First-principles data

VGe2 (P6222)
functional: CHGNet 0.3.0 (machine-learned potential)
energy relative to the MoSi2 type structure: -36.23 meV/atom